Simulation summary

Li-aegirine (LiFeSi₂O₆) (C2/c)
functional: r2SCAN+U
DOS effective mass m_d* of the conduction band: 24 m_0
effective density of states in the conduction band at 300 K: 2.9e+21 cm^-3
separation between the lowest conduction band and the next one of the same spin: 0.00 eV
hole effective mass: 4.1 m_0
m_dh*: 6.2 m_0
effective density of states in the valence band at 300 K: 3.9e+20 cm^-3

KAgCeBr₆ (P-31c)
functional: r2SCAN+rVV10 shifted to the HSE06 gap
n_∞: 1.98
clamped-ion dielectric permittivity ε(∞): 3.92
refractive index at 589 nm: 2.44
birefringence in the long-wavelength limit: 0.111
589 nm birefringence: 0.455
direct absorption edge (α = 1 μm⁻¹): 1.97 eV

KCu₂Cl₄ (Fddd)
functional: r2SCAN+U+rVV10
ω_p: 1.25 eV
√⟨v_F²⟩: 1.31 ×10⁵ m/s
ρ·λ: 45.4 ×10⁻¹⁶ Ω m²
ħω_p,min: 0.13 eV
highest plasma frequency ω_p in any direction: 1.59 eV
figure of merit ρλ along the optimal transport axis: 27.9 ×10⁻¹⁶ Ω m²

Zr5Sn2C3 (R-3m)
functional: HSE06
calculated energy band gap: 0.00 eV

La₂Pd₆Ge (R-3m)
functional: r²SCAN
average interband contribution to Im(ε) in the 800–2500 nm range: 23

K₂BaCeS₄ (Imma)
functional: r2SCAN+rVV10
mean energy of the filled cerium 4f states measured from the valence band edge: -0.69 eV
n(S 3p) per atom summed over filled states: 5.0
mean energy of the filled sulfur 3p states measured from the valence band edge: -1.13 eV

Ti₂FeGa₂ (I4₁/amd)
functional: r²SCAN
formation energy: -0.36 eV atom⁻¹

MgSn₂Bi (P2₁/m)
functional: r2SCAN+rVV10
Im ε_inter at ħω = 0.5 eV: 69
Im ε_inter at ħω = 0.75 eV: 59
Im ε_inter at ħω = 1 eV: 56
Im ε_inter at ħω = 1.25 eV: 50
Im ε_inter at ħω = 1.5 eV: 55
Im ε_inter at ħω = 2 eV: 31

GaSAt (P2₁/c)
functional: r2SCAN+rVV10
n(Ga 4s) per atom summed over filled states: 1.0
mean energy of the filled gallium 4s states measured from the valence band edge: -7.45 eV
n(Ga 4p) per atom summed over filled states: 1.7
n(S 3p) per atom summed over filled states: 4.5
mean energy of the filled sulfur 3p states measured from the valence band edge: -3.54 eV
n(At 6p) per atom summed over filled states: 5.1

Sc₄Rh₂Au (R-3m)
functional: r²SCAN
scandium 3d density of states at the Fermi energy per eV per scandium atom: 0.42
rhodium 4d density of states at the Fermi energy per eV per rhodium atom: 0.13
gold 5d density of states at the Fermi energy per eV per gold atom: 0.037

Sc2Cd2C (R-3m)
functional: r²SCAN
lightness in the CIE L*a*b* color space: 83
a* (CIELAB colour): 0.00
b* value: 0.00
chroma C*: 0.00

ZrRuIrGa (F-43m)
functional: r²SCAN
average Bader volume per Zr atom: 11.6 Å³
average Bader volume per Ru atom: 17.6 Å³
average Bader volume per Ir atom: 20.8 Å³
average Bader volume per Ga atom: 12.1 Å³